Computed values

BaCu2ZrS4 (I222)
functional: r2SCAN meta-GGA
main component Vzz of the EFG tensor at S: 3.95 ×10²¹ V/m²
EFG asymmetry parameter η at the S site: 0.38
magnitude of CQ(S): 6.63 MHz
highest ν_NQR(S): 3.39 MHz

C14H15N3O (P21)
functional: r2SCAN+SOC
valence-band spin splitting: 0.00 meV
spin-splitting energy ΔE (CB): 0.00 meV

C12H12Cl2CoN2 (P-1)
functional: r2SCAN+rVV10
stiffness matrix element C24: 4.0 GPa
stiffness matrix element C25: -2.0 GPa
stiffness matrix element C26: -0.1 GPa
stiffness matrix element C34: 2.4 GPa
stiffness matrix element C35: 1.9 GPa
stiffness matrix element C36: -0.8 GPa

Mg3IrAg2In3 (P-62m)
functional: r2SCAN meta-GGA
imaginary part of the interband dielectric function at 3 eV: 13
imaginary part of the interband dielectric function at 5 eV: 3.7